First-principles data

α-cristobalite SiO2(101) with 4.9 single silanols per nm², band of the antisymmetric C-H stretch of CH3 bonded to Si (6 modes per cell) at the reacting site before the step O-SiMe3* + ZnEt2 → O-ZnEt* + SiMe3Et (earlier: SiMe3(NMe2) binds at O-H and loses NMe2 as HNMe2), 1.6 nm² cell by r²SCAN+rVV10 => average length of the stretching bonds 1.095 Å, longitudinal Cartesian force constant between the bonded atoms 30.0 eV/Å²
hydroxylated monoclinic HfO2(-111) with terminal and bridging OH densities of 2.3 and 2.3 nm⁻² respectively, band of the Mo-C stretch of C bonded to Mo and O (mixed with the skeletal bend at C bonded to Mo and O; the lower in wavenumber of 2 such; one mode per cell) at the reacting site after the step Mo(CO)6 → Mo(CO)5* + CO, 1.3 nm² cell by rev-vdW-DF2 (remark: the product may have lower forms) => average length of the stretching bonds 2.068 Å